{"formula": "BiOI", "case": "two-dimensional (2D) nanosheet", "xc": "HSE06@PBE", "electron affinity χ [eV]": 4.54}
{"formula": "ordered SnSe0.5Te0.5", "case": "two-dimensional (2D) nanosheet", "xc": "rev-vdW-DF2", "electron affinity χ [eV]": 3.82}
{"formula": "WS2", "case": "two-dimensional (2D) nanosheet, in-plane strain: +1%, biaxial", "xc": "DFT-HSE06", "electron affinity χ [eV]": 4.21}
{"formula": "HfZrTi2Se8", "case": "two-dimensional (2D) nanosheet", "xc": "N12-SX", "electron affinity χ [eV]": 5.02}
{"formula": "Sn3TeSeS4", "case": "two-dimensional (2D) nanosheet", "xc": "DFT-r2SCAN", "remark": "doubtful", "electron affinity χ [eV]": 5.03}
{"formula": "ordered NaBr0.5I0.5", "case": "two-dimensional (2D) nanosheet, constrained to the Ag2BrI lattice", "xc": "DFT-r2SCAN", "remark": "doubtful", "electron affinity χ [eV]": 2.18}
{"formula": "InSe", "case": "sheet, +1.6% uniaxial strain along a shortest lattice vector", "xc": "DFT-PBEsol", "electron affinity χ [eV]": 4.43}
{"formula": "SnS2", "case": "two-dimensional (2D) nanosheet", "xc": "SCAN", "electron affinity χ [eV]": 5.19}